Computed values

Crystal & System & Method & Remark & ε(+2/+1) − E$_{VBM}$, 4H-SiC [eV] \\
\hline
near-interface C_Si defect in SiO$_2$/4H-SiC(11-20) & 2.1 Å from interface 2 in a-SiO$_2$, coordinated by 4 O & TASK & one site in one model; not converged with the cell's size; the same calculation in HSE06 missed its lab check & 0.05 \\